DFT results

tetragonal Cs2SnCl4I2 [I4/mmm, tetragonal]; DFT (PBEsol); elastic stiffness c33 11.65 GPa; elastic stiffness c44 6.27 GPa; polycrystalline Poisson's ratio ν (Hill average) 0.295; aggregate compressional wave velocity VP 2.093 km/s; vt (polycrystal) 1.128 km/s; Debye temperature (elastic) 114.7 K
tetragonal Hf2Pt2Co2ZnGa [P-4m2, tetragonal], external pressure of 4.5 GPa; DFT (PBEsol); DOS within ~0.2 eV of EF 0.650 states/eV per atom; spin polarization near the Fermi level -20.82 %; maximum local spin moment 0.903 μB
trigonal In4Al2P5As [P3m1, trigonal]; hybrid DFT (HSE06); calculated minimum direct energy gap 1.555 eV
tetragonal Mg2Zr2AgPdIn2 [P-4m2, tetragonal]; SevenNet-l3i5 (machine-learned potential); formation energy -0.28 eV/atom